First-principles data

With r2SCAN+U, we obtain for rhombohedral CeCrB2O6 in R-3, #148 a D_calc of 4.71 g/cm3 and an energy above the convex hull of competing phases of 7 meV atom⁻¹.